SevenNet-0 (machine-learned potential) gives MoWN (space group Pmmn) a highest zone-centre vibration of the computed cell of 527.7 cm⁻¹ and an energy of mixing from Mo2N and W2N in the Pmmn structure of 8.075 meV/atom.

PET-MAD-S 1.6 (machine-learned potential) gives the ruthenium nitride Ru₂N (space group Pnnm) (in the Ru₂C lattice) a highest zone-centre vibration of the computed cell of 614.0 cm⁻¹.

PET-OMat-S+D3(BJ) (machine-learned potential) gives the rubidium chromium fluoride Rb₂CrF₅ (space group P4/mmm) ((001)-plane biaxial strain: +4.5%, cell clamped out of plane) a highest zone-centre vibration of the computed cell of 584.8 cm⁻¹, an energy relative to the unstrained cell of 10.07 meV/atom and a mean in-plane stress, positive in tension of 1.684 GPa.

r2SCAN gives CdMg₂Zn₂S₂Te₃ (space group Cm) a highest zone-centre vibration of the computed cell of 345.4 cm⁻¹ and an energy of mixing from CdZn4S2Te3 and CdMg4S2Te3 in the Cm structure of 27.19 meV/atom.

LC-ωPBE predicts that Y₂GeMoO₈ (space group I4̄) has a highest zone-centre vibration of the computed cell of 959.6 cm⁻¹.

PET-OMat-S (machine-learned potential) predicts that HfAl₂ intermetallic (space group P6/mmm) has a highest zone-centre vibration of the computed cell of 408.7 cm⁻¹.

rVV10 predicts that Rh₃P₃I₄Cl₂ (space group Cm) has a highest zone-centre vibration of the computed cell of 497.6 cm⁻¹ and an energy of mixing from RhPCl2 and RhPI2 in the P3m1 structure of -3.242 meV/atom.

LDA predicts that Zn₂Sn₂BiP₂As (space group C2) has a highest zone-centre vibration of the computed cell of 318.0 cm⁻¹.

r2SCAN+D3(BJ)-ATM predicts that B3 BeTe has a highest zone-centre vibration of the computed cell of 546.1 cm⁻¹.

r2SCAN+D3(BJ) gives SiGeS2Se2 (space group Imma) a highest zone-centre vibration of the computed cell of 547.0 cm⁻¹ and an energy of mixing from SiSSe and GeSSe in the Cmmm structure of 0.870 meV/atom.

SevenNet-0 (machine-learned potential) gives L11 PdAg a highest zone-centre vibration of the computed cell of 167.0 cm⁻¹.

rVV10 gives PoSe2 (space group C2/m) a highest zone-centre vibration of the computed cell of 182.9 cm⁻¹.

PET-OMAD-S (machine-learned potential) gives WTa₃ intermetallic (space group Immm) a highest zone-centre vibration of the computed cell of 187.1 cm⁻¹.

rVV10 predicts that the magnesium vanadium bromide MgVBr₄ (space group P2/m) has a highest zone-centre vibration of the computed cell of 271.0 cm⁻¹ and a largest spin moment on one atom of 2.655 μB.

MACE-MPA-0 (machine-learned potential) gives CdIr₃ intermetallic (space group Imm2) a highest zone-centre vibration of the computed cell of 191.3 cm⁻¹.

r2SCAN+D3(BJ)-ATM predicts that the tin oxide SnO₂ (space group P3₂21) has a highest zone-centre vibration of the computed cell of 786.4 cm⁻¹.

PET-MAD-S 1.6 (machine-learned potential) gives ZrGe₅Ta₂C₂ (space group I4/mmm) a highest zone-centre vibration of the computed cell of 993.0 cm⁻¹.

PET-OMat-S (machine-learned potential) gives PbSeS (space group Pmn2₁) a highest zone-centre vibration of the computed cell of 363.3 cm⁻¹.

HSE06 predicts that Li₄CuNCl₂ (space group Immm) has a highest zone-centre vibration of the computed cell of 788.2 cm⁻¹.

PBEsol predicts that the lithium thallium bromide Li₃Tl₂Br₅ (space group C2/m) has a highest zone-centre vibration of the computed cell of 344.1 cm⁻¹.

PBEsol gives MgY2O4 (space group Cmcm) a highest zone-centre vibration of the computed cell of 577.9 cm⁻¹.

r2SCAN predicts that Lu2Sc2N2O3 (space group Cm) has a highest zone-centre vibration of the computed cell of 746.2 cm⁻¹ and an energy of mixing from Lu4N2O3 and Sc4N2O3 in the C2/m structure of 13.11 meV/atom.

r2SCAN gives the lanthanum scandium oxide La₃ScO₆ (space group R3̄) a highest zone-centre vibration of the computed cell of 564.8 cm⁻¹.

r2SCAN predicts that GeO2 (space group I41/amd) has a highest zone-centre vibration of the computed cell of 831.4 cm⁻¹.

r2SCAN+rVV10 gives FeBr4 (space group Cmmm) (remark: doubtful: it relaxed to a cell whose proportions differ from the given one's by over 8%) a highest zone-centre vibration of the computed cell of 229.4 cm⁻¹ and a largest spin moment on one atom of 3.649 μB.

PET-OMAD-S (machine-learned potential) predicts that the strontium tin arsenide SrSn₂As₂ (space group C2/m) has a highest zone-centre vibration of the computed cell of 184.0 cm⁻¹.

N12 gives CsRb₃C₄N₄ (space group Fmm2) (remark: doubtful: the result may have an error that comes from the set-up or the analysis) a highest zone-centre vibration of the computed cell of 2190 cm⁻¹.

PBEsol gives Zn₂Si₂AsP₃ (space group C2) a highest zone-centre vibration of the computed cell of 479.4 cm⁻¹ and an energy of mixing from ZnSiP2 and ZnSiAs2 in the I-42d structure of 3.840 meV/atom.

SevenNet-0 (machine-learned potential) predicts that PbSnF4 (space group Amm2) has a highest zone-centre vibration of the computed cell of 333.7 cm⁻¹.

PET-OMat-S (machine-learned potential) gives Zn₃Ga intermetallic (space group P1̄) a highest zone-centre vibration of the computed cell of 224.1 cm⁻¹.

r2SCAN+D3(BJ) gives Tl4H4Te3Se (space group P1) a highest zone-centre vibration of the computed cell of 4328 cm⁻¹.

GFN1-xTB (tight binding) gives CTiV (space group P3m1) ((1,1) superlattice) a highest zone-centre vibration of the computed cell of 445.5 cm⁻¹.